## amorphous In-Ga-O with In:Ga = 1:2, In atom (bonded to 5 O; 3.15 Å from the defect) at interstitial H (charge -1; as a hydroxyl; nearest metals Ga at 2.3 Å, Ga at 2.6 Å, Ga at 2.7 Å, In at 2.8 Å and Ga at 3.1 Å)
HSE06 on r²SCAN geometries results
remark: such values missed their lab check, which had only other elements; a learned potential made the glass; metals trap two of the electrons, and in HSE06 such forms are almost never as stable as charge +1; includes a lasting rearrangement of the glass; the sign means little, as η is near 1
¹¹⁵In quadrupolar coupling constant C_Q: -180 MHz

## amorphous SiO2 with 4.1 OH per nm², C atom (in C7H18NSi, which has no bond to the surface; bonded to 3 H and Si; one of 3 alike) of reacted trimethyl(pyrrolidino)silane (turned into C7H18NSi (with H from the slab, with no bond to the surface)), coverage 0.69 per nm²
HSE06 ΔSCF on r²SCAN+rVV10 geometries results
remark: not checked against measurements; one small patch, and a learned potential made the glass; the surface is metastable, as it has a lower form; other products may be lower
core-level C 1s binding-energy shift (relative to C bonded to 3 H and Si in gaseous SiMe3(NC4H8)): 0.92 eV